Calculated properties

crystal & space group & case & method & result \\
\hline
Nb₁₅Sn & No. 221 & - & MACE-MPA-0 (machine-learned potential) & bulk modulus 172 GPa \\
Ge3As2Sb & C2/m & - & HSE06+D3 & theoretical band gap 0.63 eV \\
Ag2CdSiS2Se2 & C2 & - & MGGAC & hole mass (harmonic mean over directions) 1.147 m_e \\
Hf4CrN5 & R-3m & - & PET-OMat-S (machine-learned potential) & energy of formation -1.54 eV/atom \\
Ga₂AlPSe₃ & No. 8 & lattice fixed to that of Ga₂AlAsSe₃ & DFT-PBEsol & hole mass (harmonic mean over directions) 0.825 m_e \\
FeSi-type CoSi & - & -1.5% (110) biaxial strain & GFN1-xTB (tight binding) & energy relative to the unstrained cell 4.946 meV/atom; mean in-plane stress, positive in tension -4.677 GPa \\
CCl₃F₃Sn & No. 12 & - & r2SCAN+rVV10+SOC & energy of formation -1.38 eV/atom \\
C₃H₅Br₅NNb & No. 33 & - & PET-MAD-S 1.6+D3(BJ) (machine-learned potential) & shear modulus (Hill average) 4.01 GPa; Young's modulus (Hill average) 10.39 GPa; Poisson's ratio (Hill average) 0.294 \\